Simulation summary

When 1T-S₂Ta [P-3m1] (at 4 GPa) is calculated with PBE+D3(BJ), the resistivity times mean free path, ρλ (in the basal plane) is 9.613 10⁻¹⁶ Ω m² and the resistivity times mean free path, ρλ (along c) is 25.66 10⁻¹⁶ Ω m².